Computed values

Li+Hf co-substituted AlN in the zinc blende structure (cation site fractions: Li 4.17%, Hf 8.33%), σ = 0, single SQS configuration, Al42Hf4Li2N48
functional: HSE06 on r²SCAN+rVV10 geometries
remark: not checked against measurements
ΔE vs. wurtzite (B4): 94.6 meV per formula unit

layered hexagonal (held flat) GaN with Mg on 16.7% of the cation sites and Ta on 8.33% of the cation sites, stress-free, one quasi-random Ga36Mg8Ta4N48 cell
functional: DFT-LDA
remark: not checked against measurements
ΔE vs. wurtzite (B4): 306.8 meV per formula unit

Mg/Zr co-doped rocksalt AlN with 25% Mg and 25% Zr on the cation sites, σ = 0, single SQS configuration, Al24Mg12Zr12N48
functional: DFT-LDA
remark: the same calculation in r2SCAN+rVV10 missed its lab check
ΔE vs. wurtzite (B4): -98.7 meV per formula unit

Zn+Ge co-substituted GaN in the zinc blende structure (cation site fractions: Zn 8.33%, Ge 8.33%), σ = 0, single SQS configuration, Ga40Zn4Ge4N48
functional: r²SCAN+rVV10
remark: not checked against measurements
ΔE vs. wurtzite (B4): -7.4 meV per formula unit